First-principles data

Task: estimate the LAK on r2SCAN geometries result for an O atom (bonded to 1 In, 1 Ga and 1 Zn at 1.81 to 2.13 Å) in amorphous 3:2:1 indium-gallium-zinc oxide (pristine structure from quench run 7) (remark: such values missed their lab check; a learned potential made the glass).
Answer: quadrupole coupling C_Q of ¹⁷O 4.45 MHz

Q: What does LAK on r2SCAN geometries give for an O atom (bonded to 2 In and 1 Zn at 1.96 to 2.12 Å) in amorphous ternary oxide containing indium and zinc in a mole ratio of 5 to 1 (pristine structure from quench run 7) (remark: such values missed their lab check; a learned potential made the glass)?
A: The quadrupole coupling C_Q of ¹⁷O is 2.55 MHz.

Task: estimate the HSE06 on r2SCAN geometries result for an O atom (bonded to 3 Ga; 2.86 Å from the defect) at an O vacancy holding one H (charge +1; as H on metal; the missing O was bonded to 1 Ga and 3 Zn; nearest metals Ga at 1.9 Å, Zn at 2.1 Å, Zn at 2.7 Å, Ga at 2.8 Å and Zn at 3.1 Å) in amorphous ternary oxide containing gallium and zinc in a mole ratio of 1 to 1 (remark: such values missed their lab check; a learned potential made the glass).
Answer: quadrupole coupling C_Q of ¹⁷O 6.23 MHz

Task: estimate the r2SCAN result for an O atom (neighbours Ga at 1.81 Å (which has 4 O), Zn at 1.95 Å (4 O), Zn at 1.95 Å (4 O); 3.18 Å from the defect) at an O vacancy holding one H (charge +1; as H on metal; the missing O was bonded to 1 Ga and 3 Zn; nearest metals Zn at 1.7 Å, Zn at 2.1 Å, Zn at 2.2 Å, Ga at 3.0 Å and Zn at 3.4 Å) in amorphous ternary oxide containing gallium and zinc in a mole ratio of 1 to 5 (remark: such values missed their lab check; a learned potential made the glass; the sign means little, as η is near 1).
Answer: quadrupole coupling C_Q of ¹⁷O -5.42 MHz and field-gradient asymmetry η 0.99

Task: estimate the r2SCAN result for an O atom (bonded to 4 Zn; 3.52 Å from the defect) at an O vacancy with one H 2.7 Å away (charge -1; as H on metal; the missing O was bonded to 4 Zn; the metals nearest to the vacant site are Zn at 1.6 Å, Zn at 1.7 Å, Zn at 1.7 Å, Zn at 2.8 Å and Zn at 3.1 Å) in amorphous ternary oxide containing indium and zinc in a mole ratio of 1 to 5 (remark: such values missed their lab check; a learned potential made the glass; metals trap two of the electrons, and in HSE06 such forms are almost never as stable as charge +1).
Answer: quadrupole coupling C_Q of ¹⁷O 1.44 MHz and field-gradient asymmetry η 0.71

Task: estimate the LAK on r2SCAN geometries result for an O atom (bonded to 2 Ga and 2 Zn; 3.09 Å from the defect) at interstitial H (charge -1; as H on metal; nearest metals Zn at 1.7 Å, Ga at 1.7 Å, Zn at 2.5 Å, Zn at 2.9 Å and Zn at 3.1 Å) in amorphous In-Ga-Zn oxide (In:Ga:Zn = 1:3:6) (remark: such values missed their lab check; a learned potential made the glass; usually not the lowest form at this charge).
Answer: quadrupole coupling C_Q of ¹⁷O -3.24 MHz

Task: estimate the HSE06 on r2SCAN geometries result for an O atom (bonded to 4 In; 3.20 Å from the defect) at interstitial H (charge -1; as a hydroxyl; nearest metals In at 2.6 Å, In at 2.7 Å, In at 2.8 Å, In at 2.8 Å and In at 2.9 Å) in amorphous In2O3 (remark: such values missed their lab check; a learned potential made the glass; metals trap two of the electrons, and in HSE06 such forms are almost never as stable as charge +1; includes a lasting rearrangement of the glass).
Answer: quadrupole coupling C_Q of ¹⁷O 1.03 MHz

Task: estimate the r2SCAN result for an O atom (bonded to 1 In, 1 Ga and 1 Zn; to 2 In, 1 Ga and 1 Zn without the defect; 3.46 Å from the defect) at an O vacancy (charge +2; the missing O was bonded to 3 In and 1 Ga; nearest metals In at 2.4 Å, In at 2.4 Å, In at 2.5 Å, Ga at 2.6 Å and Ga at 2.6 Å) in amorphous 2:3:1 indium-gallium-zinc oxide (remark: such values missed their lab check; a learned potential made the glass; includes a lasting rearrangement of the glass).
Answer: quadrupole coupling C_Q of ¹⁷O -4.70 MHz and field-gradient asymmetry η 0.76

Q: What does r2SCAN with semicore states give for an O atom (bonded to 3 Ga at 1.81 to 1.88 Å) (the higher in coupling of 2 such) in amorphous Ga-Zn oxide (Ga:Zn = 5:1) (defect-free, quenched sample 5) (remark: such values missed their lab check; a learned potential made the glass)?
A: The quadrupole coupling C_Q of ¹⁷O is 5.08 MHz.

Task: estimate the LAK on r2SCAN geometries result for an O atom (bonded to 1 In and 2 Ga at 1.82 to 2.10 Å) in amorphous 1:4:1 indium-gallium-zinc oxide (pristine structure from quench run 6) (remark: such values missed their lab check; a learned potential made the glass).
Answer: quadrupole coupling C_Q of ¹⁷O 5.26 MHz

Task: estimate the r2SCAN result for an O atom (bonded to 3 In; 3.22 Å from the defect) at an O vacancy with one H 4.6 Å away (charge +1; as H on metal; the missing O was bonded to 1 In and 3 Zn; the metals nearest to the vacant site are Zn at 1.9 Å, Zn at 2.3 Å, In at 2.6 Å, Zn at 2.9 Å and Ga at 3.2 Å) in amorphous InGaZnO4 quenched at 270 K/ps (remark: such values missed their lab check; a learned potential made the glass; includes a lasting rearrangement of the glass).
Answer: quadrupole coupling C_Q of ¹⁷O 5.50 MHz and field-gradient asymmetry η 0.56

Task: estimate the LAK on r2SCAN geometries result for an O atom (bonded to 3 Ga; 3.97 Å from the defect) (the lower in coupling of 2 such) at an O vacancy holding one H (charge -1; as H on metal; the missing O was bonded to 3 Ga; nearest metals Ga at 1.7 Å, Ga at 1.9 Å, Ga at 2.1 Å, Ga at 3.1 Å and Ga at 3.3 Å) in amorphous Ga2O3 (remark: such values missed their lab check; a learned potential made the glass; metals trap two of the electrons; includes a lasting rearrangement of the glass).
Answer: quadrupole coupling C_Q of ¹⁷O 5.02 MHz